Simulation summary

When a Ga atom (neighbours O at 1.82, 1.85 and 1.85 Å; H at 1.66 Å; nearest metal Zn at 3.02 Å; 1.66 Å from the defect) at an O vacancy holding two H (charge +2; as one H on metal and a hydroxyl; the missing O was bonded to 1 In, 1 Ga and 1 Zn; nearest metals In at 2.0 Å, Ga at 2.0 Å, Zn at 2.5 Å, Zn at 2.9 Å and Ga at 2.9 Å) in amorphous InGaZnO4 (cooled at 3 K/ps) is calculated with HSE06 on r2SCAN geometries (remark: such values missed their lab check; a learned potential made the glass; the sign means little, as η is near 1), the ⁷¹Ga QCC (C_Q) is 8.4 MHz and the quadrupolar asymmetry parameter η_Q is 0.93.